hybrid DFT (HSE06) gives BaLa2O4 in Pnma a magnetic moment per atom of 0.0 μB per atom.
r2SCAN+rVV10 predicts that ZnSnBi2 in I-42d, #122 has a magnetic moment per atom of 0.0 μB per atom.